First-principles data

PBEsol predicts that NSc3Zn (space group Imma, orthorhombic) has a Voigt–Reuss–Hill shear modulus of 73.27 GPa, a Young's modulus (Voigt–Reuss–Hill average) of 180.4 GPa and a νH of 0.231.

HSE06 gives Ge5Si3 (space group P-4m2, tetragonal) a theoretical largest eigenvalue gap in the neighborhood of the Fermi level of 0.989 eV and a theoretical occupied-unoccupied gap of 0.989 eV.

TASK gives the (110) surface of LiScAuAl (space group F-43m) (4.5 Å film) an E_vac − E_CBM of 2.82 eV.

HSE06 gives the (11-20) surface of Cd4SnS4Se (space group R3m) (7.8 Å film) (remark: doubtful: it includes the strain energy of another functional's geometry) a surface formation energy of 0.38 J/m².

mTASK predicts that Pd substituting for Ni in HNiOF (space group R3m) (1 in 7) has a total spin moment per cell of 14 μ_B and a maximum atom-resolved spin moment of 1.766 μ_B.

HSE06 gives Cl6Li2MnPb (space group R-3, rhombohedral) an elastic stiffness constant C44 of 12.42 GPa, a maximum atom-resolved spin moment of 4.621 μ_B, a νH of 0.314, a speed of sound (longitudinal, polycrystalline) of 3.674 km s⁻¹, a shear sound speed (polycrystalline) of 1.914 km s⁻¹ and a Debye temperature from elastic constants of 219.8 K.

PBEsol gives a N_Si center (site 1 of 7) in Si7Sn3 (space group Imm2, orthorhombic) (1 out of 21) (remark: doubtful: it relaxed to a cell whose proportions differ from the given one's by over 8%) a density of states within about 0.4 eV of the Fermi energy of 0.178 states/eV per atom.

PBEsol gives Bi4GeO10Si (space group Cm, monoclinic) an electron band mass of 0.50 m₀.

r2SCAN gives Au substituting for Cu in LuCuAs2 (space group P4/nmm) (1 in 8) a density of states within about 0.4 eV of the Fermi energy of 0.230 states/eV per atom.

r2SCAN+SOC gives the (10-10) facet of HfMgSc2 (space group R-3m, rhombohedral) (film 5.5 angstroms in thickness) a density of states within about 0.2 eV of the Fermi energy of 1.398 states/eV per atom.

HSE06 predicts that a neutral Pt_Cu center in Al6CuPt2 (space group Immm, orthorhombic) (36-site supercell, all Δμ = 0 relative to the elemental phases) (remark: doubtful: it includes the strain energy of another functional's geometry) has a formation energy E_f of -2.52 eV.

r2SCAN predicts that a neutral O_i center in Br5P (space group Pbcm, orthorhombic) (Br-rich environment, 48 atoms per supercell) (remark: doubtful: it includes the strain energy of another functional's geometry) has a formation energy E_f of 1.15 eV.

r2SCAN predicts that Al2C2Ti3W (space group P3m1, trigonal) has a cell length a of 3.028 Å and a c-axis lattice parameter of 13.65 Å.

PET-OMAD-S (machine-learned potential) gives Pb3Hg3SeTe5 (space group Cm) a formation energy per atom of -0.17 eV/atom.

PBEsol+DMFT gives Ag2FeIr3Rh10 (space group P4mm, tetragonal) (pair in the middle configuration) a long-time d-shell moment in the paramagnet (maximum over sites) of 2.816 μ_B and a largest instantaneous d-shell magnetic moment of 2.970 μ_B.

In experiments on Al0.4Ga0.6Sb (alloy, F-43m), the band gap is 1.16 eV (300 K, cast ingot, p-type 8.6e17 to 2.8e18 cm-3, optical). HISS gives the (100) facet of Al2Ga3Sb5 (space group C2, monoclinic) (film 4.8 angstroms in thickness) a theoretical lowest direct bandgap of 0.398 eV.